Computed values

Within rev-vdW-DF2, Ti(CH3CH(CH3)O)4(NH3) adsorbed on N/Ti-terminated TiN(100) is found to have a closest Ti(ads)–N(surf) contact of 1.99 Å, a shortest Ti-Ti bond length at the adsorbate/surface interface of 2.92 Å, a closest O(ads)–Ti(surf) contact of 2.09 Å, a maximum C-C bond length within the adsorbate of 1.53 Å, a longest Ti–O bond in the adsorbed species of 2.05 Å and a longest C–O bond in the adsorbed species of 1.43 Å.